Calculated properties

formula & symmetry & theory & remark & ΔH$_{f}$ [eV atom⁻¹] \\
\hline
ordered Mg$_{0.5}$Zn$_{0.5}$S & Pna2$_{1}$, No. 33 & r2SCAN+D3(BJ) & doubtful: it includes the strain energy of another functional's geometry & -1.36 \\
ordered Sn$_{0.5}$Ge$_{0.5}$ & Cmc2$_{1}$, No. 36 & PET-OMAD-S (machine-learned potential) & - & 0.23 \\
ZrV3C4 & Pm-3m & LDA & - & -0.45 \\
AgNi$_{2}$Fe & R$\bar{3}$m, No. 166 & r2SCAN & - & 0.15 \\
LaMgNS & R3m, No. 160 & PET-MAD-S 1.6 (machine-learned potential) & - & -1.64 \\
Ga$_{2}$ZnHf & P4/mmm, No. 123 & r2SCAN & - & -0.42 \\
bismuth niobate & Cmc2$_{1}$, No. 36 & MACE-MPA-0+D3(BJ) (machine-learned potential) & - & -2.26 \\
chalcopyrite BeGeN$_{2}$ & - & PET-OMAD-S (machine-learned potential) & - & -0.77 \\
Nb5Ir & Cmmm & r2SCAN-L & - & -0.26 \\
Co$_{3}$Ni$_{2}$ & I4/mmm, No. 139 & LDA & - & 0.14 \\
TlInBr2Cl & P1 & LDA & doubtful: it includes the strain energy of another functional's geometry & -1.01 \\
Au$_{3}$Rb$_{2}$Cs & P4/mmm, No. 123 & PBEsol & - & -0.13 \\